DFT results

| Compound | Functional | N(E$_F$) including spin-orbit coupling [per eV per atom] |
|---|---|---|
| Ni3Ti-type HfPd$_3$ | DFT-r2SCAN | 0.15 |